missing O atom near the interface of amorphous ZrO2 with amorphous Al2O3, a-Al2O3 side, 4.1 Å from interface 1, site with 3 Al nearest neighbors
functional: TASK
remark: one site in one model; includes a wider rearrangement of the stack; not converged with the cell's size; the same calculation in HSE06 missed its lab check
(+1/0) charge transition level above the a-ZrO2 VBM: 3.93 eV